| Formula | Symmetry | Case | Method | Remark | Result |
|---|---|---|---|---|---|
| single Co adatom on bare rutile TiO2(110) | - | - | r2SCAN+rVV10 | this method missed its lab check on barriers; the adatom is metastable, as it's lower once it enters or rearranges the surface; may depend on the cell and k-mesh; depends on the slab's thickness | hopping diffusion barrier in the easiest direction 0.597 eV; hopping diffusion barrier in the second easiest direction 1.320 eV |
| gaseous Co(CH3)(CO)3 | - | - | PW6B95-D3(BJ)//ωB97X-D3(BJ) | - | energy of the triplet relative to the singlet 10.5 kJ/mol |
| gas-phase silylation Mo(CH2CHCH2)Cp(CO)2 + SiH2Cl2 → Mo(SiHCl2)Cp(CO)2 + CH3CHCH2 | - | - | ωB97X-D3(BJ) | an atom bridges the metal and another atom in the product | reaction entropy at 298 K and 1 bar 26.0 J/(mol K); zero-point contribution to the reaction enthalpy -3.0 kJ/mol |
| Os | P6₃/mmc, No. 194 | vacancy-mediated indium diffusion, on the Os sublattice, in a pair with one Os vacancy | DFT (r2SCAN) | - | Bader charge of In (at the transition state) 0.76 e; magnetic moment of In (at the transition state) 0 μB; relaxation volume (at the transition state) 4.2 Å³; shortest In-Os distance (at the transition state) 2.70 Å |